Simulation summary

* Cu in Fm-3m, S randomly substituted for Cu, c = 2.9/100 per lattice site: PBEsol shortest distance from S to the nearest S 3.02 Å, shortest distance from S to the nearest Cu 2.29 Å, shortest distance from Cu to the nearest Cu 2.46 Å